{"formula": "bare Mo(110) against amorphous Si3N4 having 4.3 NH2 and 4.3 NH sites per nm²", "case": "initial uptake of bis(ethylbenzene)molybdenum after the inhibitor ethanol (100 Pa; a layer with a one-molecule gap in each cell wherever it stays), P_prec = 10 Pa", "xc": "transition-state theory on r2SCAN+rVV10 (no better than guessing on published processes)", "remark": "this method missed its lab check on sticking probabilities; first steps on ideal surfaces, not a film's selectivity; one patch of a glass that a learned potential made; the slab has a lower form; this approach missed its lab check on selectivity; uptake on Mo(110) is rough; uptake on Si3N4 is rough", "lg of the substrate-to-substrate uptake rate ratio, Mo(110) divided by Si3N4, T = 150 °C": 12.3, "lg of the substrate-to-substrate uptake rate ratio, Mo(110) divided by Si3N4, T = 250 °C": 10.1, "lg of the substrate-to-substrate uptake rate ratio, Mo(110) divided by Si3N4, T = 350 °C": 8.6}